Simulation summary

revTPSS predicts that Cr4CN3 (space group Cmmm) (remark: not the ground state) has a magnetic moment per atom of 0.95 μB per atom.